C11b MoGe2, point defect Cd_Ge, 5.56% Cd-doped; r2SCAN meta-GGA; DOS near EF (about ±0.4 eV): 0.311 states/eV per atom
TaSn3S2Se6 (P3m1), point defect v_S^{0} (next to 3 Ta), simulation box of 36 atoms; SCAN+rVV10; DOS near EF (about ±0.4 eV): 0.192 states/eV per atom
Bi3Se4 (R-3m), point defect Br_Se (6-fold site), 1 in every 16 substituted; optB88-vdW; DOS near EF (about ±0.4 eV): 0.417 states/eV per atom
NbMoS3Se (Cm); r2SCAN+D3(BJ); DOS near EF (about ±0.4 eV): 0.348 states/eV per atom; electron spin polarization in an energy window around EF: 3.50 %; largest on-site spin moment: 0.314 μB
TiNbV4 (F-43m), point defect W_Nb, 1 in every 4 substituted; v2-sregTM; DOS near EF (about ±0.4 eV): 1.598 states/eV per atom
AgCu2I4 (I-4); DFT (PBEsol); DOS near EF (about ±0.4 eV): 0.692 states/eV per atom
Sc3Si5 (P1), point defect v_Sc^{0} (10-fold site), simulation box of 32 atoms; AM05; DOS near EF (about ±0.4 eV): 0.369 states/eV per atom
TiCoSi (P21/m); DFT-LDA; DOS near EF (about ±0.4 eV): 0.758 states/eV per atom
HfAu2In (Fm-3m); r2SCAN+SOC; DOS near EF (about ±0.4 eV): 0.298 states/eV per atom
Y5BSe4 (I4/m), point defect In_Y (next to 2 B and 4 Se), 1 in every 15 substituted; r2SCAN meta-GGA; DOS near EF (about ±0.4 eV): 0.376 states/eV per atom
WC-type ZrTe, point defect Ca_Zr, 5.56% Ca-doped; HSE06 hybrid DFT; DOS near EF (about ±0.4 eV): 0.267 states/eV per atom
Ti3VAl2C2 (P-3m1), point defect Ta_Ti (site 3 of 3), 5.56% Ta-doped; DFT (PBEsol); DOS near EF (about ±0.4 eV): 0.450 states/eV per atom
YAg4Al8 (C2/m), point defect v_Al^{0} (14-fold site), simulation box of 26 atoms; DFT (PBEsol); DOS near EF (about ±0.4 eV): 0.284 states/eV per atom
Ag6Cu5Al (Amm2); OFR2; DOS near EF (about ±0.4 eV): 0.318 states/eV per atom
Y5SnTe4 (I4/m), point defect v_Y^{0} (next to 1 Sn and 5 Te), simulation box of 30 atoms; HSE06 hybrid DFT; DOS near EF (about ±0.4 eV): 0.330 states/eV per atom
CrPt4 (I4/m); HSE06 hybrid DFT; DOS near EF (about ±0.4 eV): 0.640 states/eV per atom; electron spin polarization in an energy window around EF: 25.06 %; largest on-site spin moment: 3.573 μB
Fe3CoPt4Ni6 (Pm); r2SCAN meta-GGA; DOS near EF (about ±0.4 eV): 0.867 states/eV per atom; electron spin polarization in an energy window around EF: -64.76 %; largest on-site spin moment: 3.121 μB
Ta2NbMoB4 (Amm2), point defect v_B^{0} (site 3 of 3), simulation box of 24 atoms; r2SCAN+SOC; DOS near EF (about ±0.4 eV): 0.256 states/eV per atom
Zr3Pd4 (R-3); HISS; DOS near EF (about ±0.4 eV): 0.470 states/eV per atom
BaLaTi2O6 (P4/mmm), point defect v_Ti^{0}, simulation box of 30 atoms; HISS; DOS near EF (about ±0.4 eV): 0.244 states/eV per atom
Ni2B (I4/mcm), point defect Rh_Ni, 1 in every 16 substituted; HSE06 hybrid DFT; DOS near EF (about ±0.4 eV): 0.381 states/eV per atom
Mg14YSn (P-6m2); N12-SX; DOS near EF (about ±0.4 eV): 0.405 states/eV per atom
TiSnS2Se2 (Imm2); optB88-vdW; DOS near EF (about ±0.4 eV): 0.292 states/eV per atom
BaLaGeSn (Amm2); HSE06 hybrid DFT; DOS near EF (about ±0.4 eV): 0.635 states/eV per atom